When Ni1 Rh1 Sr2 [R3m] is calculated with r2SCAN+rVV10, the resistivity times mean free path along worst axis is 61.4 ×10⁻¹⁶ Ω m².
When Co3 Nb2 V1 [P6<sub>3</sub>/mmc] is calculated with DFT (r2SCAN), the energy of formation is -0.1 eV/atom.
When Bi2 Cs2 Rb2 Zn1 [R-3m] is calculated with r2SCAN+rVV10, the distance to the next valence band is 0.19 eV.
We ran r2SCAN+rVV10 shifted to the HSE06 gap on As2 Hg1 K4 [R-3m] and found that its refractive index at 589 nm (across c) is 2.41 and its refractive index at 589 nm (along c) is 3.80.
When Hf1 N4 Sc5 [C2/m] is calculated with DFT (r2SCAN), the mean Bader charge (Hf) is 2.10 e and the mean Bader charge (N) is -2.02 e.
When Ca3Pd2Au9 [Immm] is calculated with DFT (r2SCAN), the energy of formation is -0.6 eV/atom.
We ran r2SCAN+U on B1 Fe1 H5 N1 O9 P2 [P2<sub>1</sub>/c] and found that its mean Bader charge (N) is -1.16 e, its mean Bader charge (H) is 0.53 e, its mean Bader charge (Fe) is 2.06 e, its mean Bader charge (B) is 2.45 e, its mean Bader charge (P) is 3.89 e and its mean Bader charge (O) is -1.53 e.
When Sn5(PO4)6 [R-3] is calculated with DFT (r2SCAN), the electrons per atom (filled shells, Sn 5s) is 0.9, the band centre from the valence band top (filled shells, Sn 5s) is -6.10 eV, the electrons per atom (filled shells, Sn 5p) is 0.9, the band centre from the valence band top (filled shells, Sn 5p) is -5.58 eV, the electrons per atom (filled shells, P 3p) is 1.0 and the band centre from the valence band top (filled shells, P 3p) is -5.37 eV.
When BaCaAs2 [P-62m] is calculated with r2SCAN+rVV10, the quadrupole coupling size (Ca) is 1.06 MHz and the highest NQR line (Ca) is 0.218 MHz.
When Hf2 Zr1 [I4/mmm] is calculated with DFT (r2SCAN), the states at the Fermi level per eV per atom of its element (Hf 5d) is 1.05 and the states at the Fermi level per eV per atom of its element (Zr 4d) is 1.34.
We ran DFT (r2SCAN) on Ba1 F8 Re1 [P4/nmm] and found that its electron density of states mass is 26 m_e, its effective density of conduction states at 300 K is 3.3e+21 per cm³, its distance to the next conduction band of its spin is 0.00 eV, its hole density of states mass is 33 m_e, its effective density of valence states at 300 K is 4.8e+21 per cm³ and its distance to the next valence band of its spin is 0.00 eV.
We ran r2SCAN+rVV10 on C<sub>10</sub>H<sub>18</sub>O<sub>4</sub> [P2<sub>1</sub>/c] and found that its mean electron mass is 6.60 m_e.